Ba4Zr3TiO12 (space group P4/mmm), (001) surface, ending in ZrO2 over BaO, ZrO2, BaO and ZrO2, from the bulk band edges | HSE06 | IP: 6.23 eV
La₆MnSn₂S₁₄ (space group P3, No. 143), (101̄0) surface, terminated by S over S, La, SnS, S, La and S, from the bulk band edges | r²SCAN | IP: 5.46 eV